Task: estimate the r2SCAN+U+rVV10 result for trigonal NiCrCl₆ (P3̄1m, No. 162).
Answer: atomic volume 22.3 Å³ per atom

Task: estimate the r2SCAN shifted to the HSE06 gap + SOC result for trigonal Cs₃TlNp₂O₉ (P3̄m1, No. 164).
Answer: computed onset energy in excess of the band gap Eg 0.19 eV, photon energy hν at the 10 per micron onset of direct absorption 2.93 eV, α_direct at λ = 589 nm 0.78 per μm and ideal solar conversion efficiency of a 0.5 micron thick PV cell without phonon-assisted absorption 18.3 %

Q: What does r2SCAN+rVV10 shifted to the HSE06 gap give for monoclinic BaCe₂Si₂S₈ (Cc, No. 9)?
A: The n(0) is 2.07, the high-frequency relative permittivity is 4.30, the real part of the complex refractive index at 589 nm is 2.12, the long-wavelength birefringence is 0.048, the 589 nm birefringence is 0.052 and the Abbe no. is 36.

Task: estimate the r2SCAN result for monoclinic La₆Ru₂Zn (C2/m, No. 12).
Answer: unsigned quadrupole coupling constant (QCC) of Zn 5.36 MHz and highest nuclear quadrupole resonance frequency of zinc 1.48 MHz

Task: estimate the r2SCAN result for SnSiTe3 (C2/m).
Answer: r²SCAN energy gap without spin-orbit interaction 0.10 eV

Task: estimate the r2SCAN result for rhombohedral IrPt₂Cu (R3̄m, No. 166).
Answer: interband ε2 at 0.5 eV 200, interband ε2 at 0.75 eV 125, interband ε2 at 1 eV 75, interband ε2 at 1.25 eV 42, interband ε2 at 1.5 eV 28 and interband ε2 at 2 eV 21

Q: What does r2SCAN+rVV10 give for Ba3SnS5 (I4/mcm)?
A: The distance between the nearest tin and sulfur atoms is 2.36 Å and the distance between the nearest barium and sulfur atoms is 3.05 Å.

Task: estimate the r2SCAN result for orthorhombic Zr₅Pt (Cmmm, No. 65).
Answer: energy width ΔE of the hyperbolic window 0.00 eV and mean ε2 over 800–2500 nm (interband only, no Drude term) 60